First-principles data

CoSi2 (Fm-3m), randomly placed Cu atoms on Co sites, 2.9 per 100 lattice sites, or 9% of the Co sites / DFT-PBEsol / atomic RMSD from ideal lattice sites: 0.04 Å / ε_max, largest principal strain against the volume-matched perfect crystal, in any cell, ±2 pp: 0.2 %
pristine Al(111), ordered monolayer of the thiol C8H18S (R-SH → RS* + ½ H2, R = octyl) / optB88-vdW on rev-vdW-DF2 geometries (remark: not checked against measurements; a thicker slab binds a little more weakly; a small difference, which magnifies errors) / incremental reaction energy per added molecule (3.63 → 4.15 nm⁻², negative if exothermic): -1.7 eV / incremental reaction energy per added molecule (4.15 → 4.84 nm⁻², negative if exothermic): -1.9 eV
an O vacancy near the interface of amorphous La2O3 on amorphous HfO2, 3.2 Å into the amorphous HfO2 from interface 2, at a site bonded to 3 Hf / hybrid DFT (HSE06) (remark: one site in one model; the glass itself may hold the carrier; this method missed its lab check) / thermodynamic charge-state transition energy (-1/-2) measured from the valence band top of amorphous HfO2: 4.95 eV / EC − Et (-1/-2, a-HfO2): 0.61 eV
interstitial H near the interface of Al2O3 on cation-terminated In0.5Ga0.5As(001), 0.6 Å into the amorphous Al2O3 from interface 1, the upper cation-terminated (001) face of In0.5Ga0.5As against Al2O3, bonded to 1 O at charge +1, bonded to 1 O at charge -1 / hybrid DFT (HSE06) (remark: one site in one model; the H stays a proton, with its electrons on the stack's own atoms) / total spin moment in charge state -1: 0.00 μB / d_min of the H atom (bond to O, q = -1): 0.997 Å / IAO partial charge on H (charge state -1): 0.38 e
rearranged form of amorphous HfO2 with F, then modified (added HF: 1.7 per nm²), recoil ejection of H2O from the surface, kick along the outward normal to the group H2O as a whole, which has 1 O-Hf bond to the surface and whose O lies 0.58 Å below the highest atom, 1.19 nm² cell at 0 K, one trajectory after a recoil of 1.717 eV / r2SCAN molecular dynamics (remark: may be off, as the trajectory didn't conserve energy well; a learned potential made the glass) / peak restoring force on the H2O group: 1.19 eV/Å / increase in H2O height at maximum force F_max: 0.48 Å / polar angle of the H2O flight direction upon escape from the surface: 12 ° / in-plane centre-of-mass kinetic energy of the H2O group as it comes free: 0.02 eV / rotational and vibrational kinetic energy of H2O on leaving the surface: 0.00 eV / slab kinetic energy as H2O clears the surface: 0.19 eV
F-43m InSb containing 9.0×10²⁰ cm⁻³ of Mg_In defects (6.25% of In sites), periodic array of neutral dopants, at the undoped r2SCAN+rVV10 lattice, no spin-orbit coupling / TASK on r2SCAN geometries (remark: not checked against measurements) / valence-band shift ΔEv relative to the undoped crystal, aligned at the host cores: 0.046 eV / VBM spectral weight: 99 % / proportion of the VBM wavefunction residing on Mg: 0.3 % / ΔEC on doping (host-core aligned): 0.234 eV / unfolded spectral weight of the conduction band minimum: 93 % / Mg character of the CBM: 0.7 %
a perfect crystal of fcc Cu, pulled normal to (771) at 0 K with the lateral lattice held and no shear, in its smallest cell, which allows no slip, tension positive / DFT (r2SCAN) / σn at ε = 0%: 0.1 GPa / σn at ε = 3%: 6.3 GPa / σn at ε = 6%: 11.2 GPa / σn at ε = 9%: 15.0 GPa / σn at ε = 12%: 17.6 GPa / σn at ε = 15%: 19.1 GPa
gas-phase dissociative electron attachment e⁻ + P(OEt)3 → P(OEt)2⁻ + OEt / CCSD(T)//ωB97X-D3(BJ) (remark: not checked against measurements; a structure keeps a stray imaginary mode) / 0 K thermochemical threshold energy: 3.41 eV